Task: estimate the r²SCAN+rVV10 with HSE06 band edges result for the point defect $\mathrm{Sb_{Se}}$ in InGeSe (space group R$\bar{3}$m, #166).
Answer: acceptor ionization energy (−/0) 0.02 eV and transition level ε(−/0) measured down from the CBM 0.72 eV

Q: What does DFT (r2SCAN) give for the (001) surface of BaAlF5 (space group P212121) (ending in 2 F over Ba)?
A: The γ$_{surf}$ is 0.41 J/m2.

Q: What does DFT (r2SCAN) give for the (100) face of FeB-type CuY (Y-terminated, with Cu beneath)?
A: The Y surface-atom displacement along the outward normal, referenced to the slab center is -0.19 Å.

Task: estimate the DFT (r2SCAN) result for the (210) face of CdAg$_{2}$GeS$_{4}$ (space group Pna2$_{1}$, #33) (Ag-terminated, with AgS beneath).
Answer: occupied surface-state energy referenced to the valence band top 0.32 eV and isotropic part of the surface stress tensor (positive for tension) -0.2 N/m

Task: estimate the DFT (r2SCAN) result for the (001) face of zinc orthosilicate phase IV (terminated by 2 O, with Zn beneath, from the bulk band edges).
Answer: electron affinity 4.25 eV

Task: estimate the DFT (r2SCAN) result for the (100) face of NiCo$_{4}$Sc$_{5}$ (space group P4/mmm, #123) (terminated by Co$_{2}$Ni (out of Co$_{4}$Ni), with 5 Sc beneath).
Answer: electron work function 3.90 eV

Q: What does hybrid DFT (HSE06) give for interstitial H in ZrNBr (space group R-3m)?
A: The transition level ε(−/+) measured from the VBM is 1.86 eV and the transition level ε(−/+) measured down from the CBM is 0.50 eV.

Q: What does DFT (r2SCAN) give for the (10$\bar{1}$1) face of Al$_{3}$YC$_{3}$ (space group P6$_{3}$/mmc, #194) (terminated by half a plane of Y, with AlC beneath, from the bulk band edges)?
A: The VBM depth below vacuum is 3.67 eV.